When orthorhombic TlMgLiO3 in Imm2, No. 44 is calculated with rSCAN, the computed Eg is 1.26 eV.
We ran PBEsol+D3(BJ) on monoclinic Al3InAsSb3 in Cm, No. 8 (P = 3 GPa) and found that its computed Eg is 0.47 eV.